DFT results

According to r2SCAN, Fe4Co8In3Ga [Pm-3m] has a volume of 12.7 Å³ per atom.